monoclinic SnSiSe3 (No. 14) was studied in r2SCAN+rVV10 shifted to the HSE06 gap, where its refractive index in the long-wavelength limit equals 2.82, its electronic dielectric constant equals 7.95, its refractive index n (λ = 589 nm) equals 3.20, its long-wavelength Δn equals 0.182, its Δn(589 nm) equals 0.454 and its direct optical absorption onset E_onset at 1 μm⁻¹ equals 2.23 eV.
rhombohedral SbSiSe3 (No. 148) was studied in r2SCAN+rVV10 shifted to the HSE06 gap, where its refractive index in the long-wavelength limit equals 3.47, its electronic dielectric constant equals 12.0, its refractive index n (λ = 589 nm) equals 4.44, its long-wavelength Δn equals 0.261, its Δn(589 nm) equals 1.116 and its direct optical absorption onset E_onset at 1 μm⁻¹ equals 1.39 eV.
monoclinic Ga2Se2S (No. 9) was studied in r2SCAN shifted to the HSE06 gap, where its refractive index in the long-wavelength limit equals 2.48, its electronic dielectric constant equals 6.17, its refractive index n (λ = 589 nm) equals 2.65, its long-wavelength Δn equals 0.035, its Δn(589 nm) equals 0.047 and its direct optical absorption onset E_onset at 1 μm⁻¹ equals 2.73 eV.
monoclinic copper cobalt fluoride Cu2CoF9 (No. 12) was studied in r2SCAN+U shifted to the HSE06 gap, where its refractive index in the long-wavelength limit equals 1.95, its electronic dielectric constant equals 3.80, its refractive index n (λ = 589 nm) equals 2.13, its long-wavelength Δn equals 0.019, its Δn(589 nm) equals 0.032 and its Abbe number (νd) equals 6.3.
monoclinic titanium pyrophosphate (No. 14) was studied in r2SCAN shifted to the HSE06 gap, where its refractive index in the long-wavelength limit equals 1.77, its electronic dielectric constant equals 3.15, its refractive index n (λ = 589 nm) equals 1.82, its long-wavelength Δn equals 0.040, its Δn(589 nm) equals 0.047 and its Abbe number (νd) equals 25.
Within r2SCAN shifted to the HSE06 gap, Ag2Mo2O5(SeO3)2 (C2/c) is found to have a refractive index in the long-wavelength limit of 2.19, an electronic dielectric constant of 4.81, a refractive index n (λ = 589 nm) of 2.29, a long-wavelength Δn of 0.174, a Δn(589 nm) of 0.193 and an Abbe number (νd) of 14.
Within r2SCAN shifted to the HSE06 gap, half-Heusler BiNiHo (remark: 4f levels left out) is found to have a refractive index in the long-wavelength limit of 4.23, an electronic dielectric constant of 17.9, a refractive index n (λ = 589 nm) of 4.85, a direct optical absorption onset E_onset at 1 μm⁻¹ of 1.11 eV, a theoretical absorption onset energy minus bandgap of 0.82 eV and a direct optical absorption onset E_onset at 10 μm⁻¹ of 1.39 eV.
Within r2SCAN+rVV10 shifted to the HSE06 gap, tetragonal Li2K2TeSe (No. 99) is found to have a refractive index in the long-wavelength limit of 2.05, an electronic dielectric constant of 4.19, a refractive index n (λ = 589 nm) of 2.15, a long-wavelength Δn of 0.013, a Δn(589 nm) of 0.017 and an Abbe number (νd) of 14.
rhombohedral lithium barium tantalum oxide LiBa3TaO6 (No. 167) was studied in r2SCAN shifted to the HSE06 gap, where its refractive index in the long-wavelength limit equals 1.95, its electronic dielectric constant equals 3.82, its refractive index n (λ = 589 nm) equals 1.99, its long-wavelength Δn equals 0.000, its Δn(589 nm) equals 0.001 and its Abbe number (νd) equals 35.
Within r2SCAN+U shifted to the HSE06 gap, Fr2LiCeI6 (Fm-3m) is found to have a refractive index in the long-wavelength limit of 1.81, an electronic dielectric constant of 3.28, a refractive index n (λ = 589 nm) of 1.85, an Abbe number (νd) of 31, a direct optical absorption onset E_onset at 1 μm⁻¹ of 4.56 eV and a theoretical absorption onset energy minus bandgap of 0.50 eV.
Within r2SCAN shifted to the HSE06 gap, monoclinic sodium magnesium platinum oxide Na2MgPt2O6 (No. 12) is found to have a refractive index in the long-wavelength limit of 2.12, an electronic dielectric constant of 4.50, a refractive index n (λ = 589 nm) of 2.19, a long-wavelength Δn of 0.266, a Δn(589 nm) of 0.302 and an Abbe number (νd) of 21.
Within r2SCAN shifted to the HSE06 gap, tetragonal Bi2YbO4Cl (No. 123) is found to have a refractive index in the long-wavelength limit of 2.14, an electronic dielectric constant of 4.60, a refractive index n (λ = 589 nm) of 2.21, a long-wavelength Δn of 0.079, a Δn(589 nm) of 0.084 and a direct optical absorption onset E_onset at 1 μm⁻¹ of 3.41 eV.
orthorhombic sodium monouranate (No. 61) was studied in r2SCAN shifted to the HSE06 gap+SOC, where its refractive index in the long-wavelength limit equals 1.88, its electronic dielectric constant equals 3.52, its refractive index n (λ = 589 nm) equals 1.92, its long-wavelength Δn equals 0.010, its Δn(589 nm) equals 0.030 and its Abbe number (νd) equals 25.
Within r2SCAN shifted to the HSE06 gap, trigonal CrLuPoO6 (No. 163) is found to have a refractive index in the long-wavelength limit of 2.53, an electronic dielectric constant of 6.40, a refractive index n (λ = 589 nm) of 3.56, a long-wavelength Δn of 0.621, a Δn(589 nm) of 1.835 and a direct optical absorption onset E_onset at 1 μm⁻¹ of 1.97 eV.
When Ga2O3 (C2/m) is measured, the electronic permittivity is 3.7 (square of refractive index). When Ga2O3 (β, C2/m) is measured, the refractive index is 1.95 (at 589 nm). orthorhombic gallium oxide (No. 36) was studied in r2SCAN shifted to the HSE06 gap, where its refractive index in the long-wavelength limit equals 1.68, its electronic dielectric constant equals 2.83, its refractive index n (λ = 589 nm) equals 1.71, its long-wavelength Δn equals 0.031, its Δn(589 nm) equals 0.031 and its Abbe number (νd) equals 38.
orthorhombic Rb3OBr (No. 62) was studied in r2SCAN+rVV10 shifted to the HSE06 gap, where its refractive index in the long-wavelength limit equals 1.72, its electronic dielectric constant equals 2.95, its refractive index n (λ = 589 nm) equals 1.78, its long-wavelength Δn equals 0.032, its Δn(589 nm) equals 0.046 and its direct optical absorption onset E_onset at 1 μm⁻¹ equals 2.67 eV.